Calculated properties

amorphous SiO₂ with 1.4 free OH per nm², ligand transfer O* + TaF5 → O-TaF4* + F*, which hands F to a top Si atom (originally bonded to 4 O), 1.45 nm² supercell
functional: HSE06-D3(BJ)//r²SCAN+rVV10
remark: not checked against measurements; a higher saddle may lie on the way; a lower path may exist; one patch of a glass that a learned potential made; the barrier may be largely the molecule's release from another site; the site is in a strained three-membered ring; the surface is metastable, as it has a lower form
activation barrier (from the adsorbed state): 1.14 eV
transition-state energy (relative to the separated reactants): -0.17 eV
overall barrier (largest rise from any state to a later one): 1.14 eV

Si(110), with one H on each top Si atom, etch step Br2(g) → Br (held as an anion, near the surface but with no covalent bond to it) + Br (on the site's own Si and its neighbour Si), with the surface's Si-Si (the named bond) parted (the first reaction of Br2 near the Si-Si chain bond of (*Si)(*SiH)SiBr2; once the site has reacted with 1 HBr), 1.25 nm² cell
functional: RPBE//r²SCAN+rVV10
remark: r2SCAN+rVV10 missed its lab check on barriers; another bond may react more easily
activation barrier (from the adsorbed state): 0.72 eV
transition-state energy (relative to the separated reactants): 0.78 eV
reverse barrier: -0.02 eV
overall barrier (largest rise from any state to a later one): 0.80 eV

F-Ge(110) surface with each top Ge atom singly terminated, etch step (*Ge)GeF3 + H2O(g) → *GeH + GeF3(OH)(g) (H2O breaking the last Ge-Ge back bond; once the site has reacted with 2 F2), cell area 1.36 nm²
functional: r²SCAN+rVV10
remark: this method missed its lab check on barriers; a higher saddle may lie on the way; the saddle covers only a later part of the step
activation barrier (from the adsorbed state): 0.97 eV
transition-state energy (relative to the separated reactants): 0.16 eV
overall barrier (largest rise from any state to a later one, desorption included): 0.97 eV

β-Si3N4(0001) with 6.0 F and 6.0 NH per nm², etch step (*N)2(*NH)SiF + Cl(g) → (*N)2SiClF + *NH• (Cl• breaking the Si-N back bond (to *NH), from the Si side), 1.50 nm² cell
functional: HSE06-D3(BJ)//r²SCAN+rVV10 with a ωB97M-V cluster correction
remark: r2SCAN+rVV10 missed its lab check on barriers; a higher saddle may lie on the way; a lower path may exist; any barrier to the etchant's arrival is left out; semilocal DFT tends to lower or remove radicals' barriers; the gas has taken charge in one state, which semilocal DFT tends to put too low; the saddle covers only a later part of the step; the saddle may be that of another motion
activation barrier (from the adsorbed state): 4.34 eV
overall barrier (largest rise from any state to a later one): 4.35 eV